First-principles data

SnAl2ZnAs4 [I-4], carriers: electrons by a thermal average over PBEsol's bands (fitted to HSE06's, with spin-orbit coupling) => HSE06 conductivity effective mass of electrons 0.182 m0
BaMg2BiSb [P3m1], carriers: electrons by a thermal average over PBEsol's bands (fitted to HSE06's, with spin-orbit coupling) => HSE06 conductivity effective mass of electrons 0.354 m0
BSb [F-43m], carriers: electrons by a thermal average over PBEsol's bands (fitted to HSE06's, with spin-orbit coupling) => HSE06 conductivity effective mass of electrons 0.331 m0
marcasite-type RuTe2 [Pnnm], carriers: electrons by a thermal average over PBEsol's bands (fitted to HSE06's, with spin-orbit coupling) => HSE06 conductivity effective mass of electrons 0.918 m0
BiAuBa2 [Fm-3m], carriers: electrons by a thermal average over PBEsol's bands (fitted to HSE06's, with spin-orbit coupling) => HSE06 conductivity effective mass of electrons 0.154 m0
delafossite AgAlO2 [R-3m], carriers: electrons by a thermal average over PBEsol's bands (fitted to HSE06's) => HSE06 conductivity effective mass of electrons 0.540 m0
2H-SnS2 [P-3m1], carriers: electrons by a thermal average over PBEsol's bands (fitted to HSE06's) => HSE06 conductivity effective mass of electrons 0.406 m0
AlCuS2 [Pna2_1], carriers: electrons by a thermal average over PBEsol's bands (fitted to HSE06's) => HSE06 conductivity effective mass of electrons 0.248 m0